Calculations on the reaction O-H* + O-TiCl3* → (O)2TiCl2* + HCl (later ligand exchange; following O-H* + TiCl4 → O-TiCl3* + HCl; the grafted Ti is bonded to two O and one OH of the surface) on amorphous Ta2O5 with 4.7 OH/nm² (A = 1.27 nm² per surface cell) with HSE06-D3(BJ)//r2SCAN+rVV10 (remark: not checked against measurements; may be largely strain; one patch of a glass that a learned potential made) yield a reaction energy with products at infinite separation of 0.63 eV, a pre-desorption reaction energy (to adsorbed products) of 0.33 eV and a product desorption energy of 0.30 eV. Calculations on the reaction Si-C + H2S → Si-SH + H-C of one molecule with one Si-C bond in SiOCN glass (H atomic fraction 11%, model stoichiometry Si40O40N18C10H14) (typical Si–C bond (1.88 Å), Si coordinated by 2 O + 1 N + 1 C, leaving C coordinated by 4 Si, angles to the bond 105°, 111° and 122°) with PBE0-D3(BJ) on r2SCAN+rVV10 geometries (remark: the same calculation in r2SCAN+rVV10 missed its lab check on reaction energies; the glass is a bond-switching model) yield a net reaction energy E_rxn (reference: molecule in vacuum and empty glass matrix, negative values favorable) of 0.56 eV. Calculations on the reaction C6H6* → cyclo[CCHCHCHCHCH]* + H* on Si-terminated tetragonal WSi2(112) precovered with 14.5 Si per nm² (in-plane cell area 1.24 nm²) with optB88-vdW//rev-vdW-DF2 (remark: not checked against measurements; the layer rearranges into a lower form than its reference; an adsorbed state may be short-lived; the surface itself rearranges; the search may have missed a lower arrangement of the layer) yield a reaction energy E_rxn, non-interacting separate adsorbates of -0.73 eV. Calculations on the reaction Hf(CpH)(NH2)Cl* → Hf(NH2)Cl* + CpH* on Hf/N-terminated HfN(100) with RPBE//rev-vdW-DF2 (remark: this method puts whole depositions too far uphill) yield a reaction energy E_rxn, non-interacting separate adsorbates of 0.62 eV. With RPBE//rev-vdW-DF2, we obtain for NH2* → NH* + H* on the Sc/Si-terminated ScSi(010) surface (lattice constants c < a < b) (remark: not checked against measurements) a reaction energy E_rxn, non-interacting separate adsorbates of 0.70 eV. With RPBE//rev-vdW-DF2, we obtain for the reaction SiCl3F* → SiCl2F* + Cl* on Si/Ti-terminated C54-TiSi2(131) (axes a < b < c) (remark: not checked against measurements) a reaction energy E_rxn, non-interacting separate adsorbates of -2.19 eV. Calculations on the reaction Al(CH3CH(CH2)CH3)2* + TiI4* → Al(CH3CH(CH2)CH3)2I* + TiI3* on Al-terminated Al3Ti(110) with optB88-vdW//rev-vdW-DF2 (remark: this method puts whole depositions too far uphill) yield a reaction energy E_rxn, non-interacting separate adsorbates of 0.10 eV. With optB88-vdW//rev-vdW-DF2, we obtain for the reaction Zr(CH3CH(CH2)CH3)I3* → Zr(CH3C(CH2)CH3)I3* + H* on Al-terminated D023-ZrAl3(110) (remark: this method puts whole depositions too far uphill) a reaction energy E_rxn, non-interacting separate adsorbates of 0.03 eV. Calculations on Ta(NH2)I5* → Ta(NH)I5* + H* on the N-terminated ε-TaN(10-11) surface with r2SCAN+rVV10//rev-vdW-DF2 (remark: this method puts whole depositions too far uphill; may include the slab's own magnetism; a pose with a barely broken bond is lower) yield a reaction energy E_rxn, non-interacting separate adsorbates of -0.75 eV. With RPBE//rev-vdW-DF2, we obtain for the reaction C2H4* + O* → CH2CH* + OH* on Ir(100) (remark: not checked against measurements) a reaction energy E_rxn, non-interacting separate adsorbates of -0.28 eV. Calculations on surface reaction Si3H8* → SiH3SiH2* + SiH3* over Si-terminated tetragonal MoSi2(112) pre-covered by 5.6 I atoms per square nanometre (in-plane cell area 1.24 nm²) with optB88-vdW//rev-vdW-DF2 (remark: not checked against measurements; the surface itself rearranges; the layer rearranges into a higher form than its reference, and a lower one may exist; the search may have missed a lower arrangement of the layer) yield a reaction energy E_rxn, non-interacting separate adsorbates of 0.30 eV. Calculations on the reaction Ta-N + HBr → Ta-Br + H-N of one molecule with one Ta-N bond in Ta3N5 (amorphous) (at one representative 2.12 Å Ta–N bond, attacked Ta coordinated by 6 N, leaving N by 4 Ta at 88°, 99° and 171° to that bond) with r2SCAN on r2SCAN+rVV10 geometries (remark: the same calculation in r2SCAN+rVV10 missed its lab check on reaction energies; a learned potential made the glass; other bonds change too; the search is unsure in glasses with a metal) yield a net reaction energy E_rxn (reference: molecule in vacuum and empty glass matrix, negative values favorable) of 2.64 eV.